First-principles data

(V_O + 2H) defect near the interface of orthorhombic Hf₀.₅Zr₀.₅O₂(100) on an amorphous Al₂O₃ layer, at a depth of 0.7 Å in amorphous Al₂O₃ from interface 1
functional: HISS
remark: one site in one model; a lower structure may be missing; not checked against measurements
−ΔE for the capture of 2 free H atoms, with q = +2 before and after capture: 4.62 eV
binding energy (positive if bound) relative to 2 free H atoms (Fermi level at mid-gap of orthorhombic Hf0.5Zr0.5O2): 4.62 eV

Zn/Ta co-substituted anatase TiO₂ with 4 Zn and 8 Ta on the Ti sublattice per 12 f.u., most stable ordering identified (P-1), optimized at zero stress, undistorted anatase axes labeled so that a ≤ b, single-domain state at 0 K and fixed strain
functional: r²SCAN+rVV10 with PBEsol's Born charges and ε∞
remark: this method missed its lab check
mean static dielectric constant ε0: 21.0
static κ along the a axis: 19.7
static permittivity in the b direction: 25.4
static dielectric constant along c: 17.9

diamond cubic Si (Fd-3m), Al on Si's site next to Au on Si's site, charge 0, spin 1, about C3v symmetry, nucleus: Si with 4 Si at 2.35 to 2.36 Å, 7.73 Å from the atom with the most spin, mean of 6 alike
functional: PBEsol on HSE06 geometries
remark: the ground state is unsure
atomic spin population (Voronoi partitioning): 0.014 electrons

Ni(CO)₄ on Al/Ni-terminated NiAl(110) with 10.7 preadsorbed H atoms/nm², slab area 0.94 × 10⁻¹⁴ cm² per cell
functional: r²SCAN+rVV10//rev-vdW-DF2
remark: the same calculation in rev-vdW-DF2 missed its lab check on clean surfaces; the layer rearranges into a higher form than its reference, and a lower one may exist
energy of adsorption (negative = exothermic): -1.21 eV
adsorption energy difference from the bare surface (positive if weaker): 0.91 eV

CW (P-6m2), WC-type, equibiaxial tensile strain in the (0001) plane, relaxed along the plane normal
functional: GGA-PBEsol
remark: past the first instability in r2SCAN
mean in-plane Cauchy stress at a biaxial strain of 16%: 70.9 GPa
mean in-plane Cauchy stress at a biaxial strain of 18%: 72.3 GPa
mean in-plane Cauchy stress at a biaxial strain of 20%: 72.2 GPa
mean in-plane Cauchy stress at a biaxial strain of 22%: 68.9 GPa

SiF₄ on clean β-Si₃N₄(0001), coverage 0.67 per nm², reacted: split into SiF3 (on N and Si) and F (on Si), 1 Si-F bond opened
functional: RPBE-D3//r²SCAN+rVV10
remark: not checked against measurements; the surface is metastable, as it has a lower form; other products may be lower
reactive adsorption energy from the gas (negative if exothermic): -3.32 eV

α-cristobalite SiO2(101) with 4.9 single silanols per nm², Cl atom (in C6H18Cl2GeSbSi2; bonded to Ge; accepting an H bond from O; one of 2 alike) of the adsorbed product of the step O-GeCl3* + Sb(SiMe3)3 → O-GeCl2(Sb(SiMe3)2)* + SiMe3Cl (earlier: GeCl4 binds at O-H and loses Cl as HCl), coverage 0.61 per nm²
functional: PBEsol ΔSCF on r²SCAN+rVV10 geometries
remark: its lab check passed, but had no case like this; the product may have lower forms; less sure, as electrons probably drifted into a level that the hole pulls down
Cl 2p3/2 binding energy (referenced to the vacuum level of the adsorbate-free surface, calibrated to one measured line): 205.20 eV

chlorinated α-Al2O3(0001), with 5.1 terminal Cl and 5.1 bridging OH per nm², recoil ejection of AlCl from the surface, kick along the outward normal to the group fragment of 1 Al and 1 Cl as a whole, which has 3 Al-O bonds to the surface and whose Al lies 2.09 Å below the highest atom, 1.37 nm² cell at 0 K
functional: HSE06 on r²SCAN geometries
remark: not checked against measurements
frozen-atom removal energy (to take neutral fragment of 1 Al and 1 Cl far away with every atom frozen): 10.68 eV

amorphous Ga2O3, O atom (bonded to 3 Ga at 1.86 to 1.95 Å), defect-free, quenched sample 7
functional: r²SCAN
remark: such values missed their lab check; a learned potential made the glass
C_Q (e²qQ/h) of ¹⁷O: 5.06 MHz
ηQ: 0.68

cubic BN (F-43m) doped with C on 1.56% of the N sites (1.3×10²¹ cm⁻³), ordered neutral dopants, r2SCAN lattice parameters of the pristine host, site symmetry 3m, spin-orbit coupling neglected
functional: HSE06 on r²SCAN geometries
remark: not checked against measurements; another form is close in energy, and other methods may prefer it; one dopant per cell can't show mixed charge states
number of free carriers per dopant atom in the host bands: 0.00

unpaired N bond backed by two Si near the interface of nitrided SiO₂ on pseudomorphic Si₀.₇₅Ge₀.₂₅(110) strained to Si, 0.3 Å into the amorphous SiO2 from interface 2, total charge 0, reaction: N-H → bare N + H on a nearby anion
functional: r²SCAN + harmonic transition-state theory
remark: one path at one site in one model; only H's modes are counted, with one too many at the saddle; no tunnelling; not checked against measurements
ratio of forward rate constants for H and D, kf(H)/kf(D), at 125 °C: 2.1
ratio of forward rate constants for H and D, kf(H)/kf(D), at 400 °C: 1.5

isolated Bi atom adsorbed at the B-type ledge of Al(111) (triangular microfacet geometry)
functional: transition-state theory on r²SCAN+rVV10
remark: this method missed its lab check on barriers
hopping rate per path for step descent at 25 °C: 160000 s⁻¹
hopping rate per path for step descent at 100 °C: 3.9e+06 s⁻¹
hopping rate per path for step descent at 250 °C: 1.5e+08 s⁻¹
hopping rate per path for step descent at 400 °C: 1.1e+09 s⁻¹